DFT results

We ran GFN1-xTB (tight binding) on C<sub>3</sub>Ge<sub>2</sub>Si (Imm2) (remark: without LO-TO splitting) and found that its highest zone-center phonon is 892 cm-1.
We ran HSE06 on ordered Cd<sub>0.5</sub>Zn<sub>0.5</sub>SiSbP (C2) and found that its density is 4.619 g/cm³, its mean distance to the nearest neighbour is 2.418 Å, its lattice constant a is 8.262 Å, its lattice constant b is 11.29 Å, its lattice constant c is 5.780 Å and its β of the conventional cell is 134.0 °.
When V3Mo2 (R-3m) is calculated with r²SCAN (remark: without LO-TO splitting), the highest zone-center phonon is 278 cm-1.
We ran r2SCAN+SOC on TaPt<sub>2</sub>Cu (I4/mmm) and found that its formation energy is -0.61 eV/atom.
We ran vdW-DF-cx on LaCuSn3 (I4mm) and found that its formation energy is -0.34 eV/atom.
When BeZn3Te4 (R3m) (+2.25% shear strain between [1-100] and [0001]) is calculated with PET-OMAD-S (machine-learned potential), the energy relative to the unstrained cell is 0.951 meV/atom and the shear stress is 0.514 GPa.
We ran r²SCAN on ordered Mg<sub>0.25</sub>Cd<sub>0.75</sub>O (P-43m) (-1.5% axial strain in the [110] direction) (remark: without LO-TO splitting) and found that its highest zone-center phonon is 507 cm-1.
When Ta2Al5Co (Cmmm) is calculated with EAM (force field) (remark: not the ground state; doubtful: it relaxed to a cell whose proportions differ from the given one's by over 8%), the highest zone-centre vibration of the computed cell is 325.9 cm⁻¹ and the energy of mixing from TaAl3 and TaCo3 in the I4/mmm structure is -16.42 meV/atom.